Calculated properties

Ba₄CaMn₂O₉ (#150) by r²SCAN+U => mean electron mass 12.00 m_e
ordered GaSb₀.₇₅As₀.₂₅ (#215) by r²SCAN+rVV10 => distance to the next valence band 0.00 eV